Computed values

formula & symmetry & case & theory & work function Φ [eV] \\
\hline
rhombohedral W$_{2}$ReC$_{3}$ (10-11) & #155 & - & DFT-r2SCAN & 4.28 \\
tetragonal Hf$_{4}$Zr$_{2}$Mo$_{2}$ON (112) & #139 & - & DFT-r2SCAN & 3.55 \\
hexagonal Ni$_{3}$Pt (0001) & #194 & - & DFT-r2SCAN & 4.88 \\
tetragonal Nb$_{2}$MoSb$_{2}$AsTe$_{4}$ (100) & #121 & - & r2SCAN+rVV10 & 4.47 \\
orthorhombic LaSiSb (021) & #63 & - & DFT-r2SCAN & 4.36 \\
tetragonal TiZn$_{2}$Sn (110) & #123 & - & DFT-r2SCAN & 4.03 \\
Mo3Ir & Pm-3n & (211) surface & DFT-PBEsol & 4.58 \\
HfZrRuPtSb2 & Pmm2 & (010) surface & DFT-r2SCAN & 3.85 \\
tetragonal Tc$_{5}$Si$_{3}$ (103) & #123 & - & DFT-r2SCAN & 4.74 \\
monoclinic Sc$_{4}$Co$_{2}$Cd$_{2}$In$_{3}$ (100) & #10 & - & DFT-r2SCAN & 4.36 \\
cubic Y$_{2}$NiZn (311) & #225 & no spin & DFT-r2SCAN & 3.10 \\
monoclinic NaRuO$_{2}$ (201) & #12 & - & DFT-r2SCAN & 2.96 \\
tetragonal Mg$_{2}$RuPtIn$_{2}$ (110) & #134 & - & DFT-r2SCAN & 3.75 \\
YIr3B & Pm-3m & (111) surface & r2SCAN+rVV10 & 4.74 \\
orthorhombic LaPt (112) & #63 & - & DFT-r2SCAN & 2.95 \\
orthorhombic ZnCr$_{2}$N$_{3}$ (150) & #71 & - & DFT-r2SCAN & 4.45 \\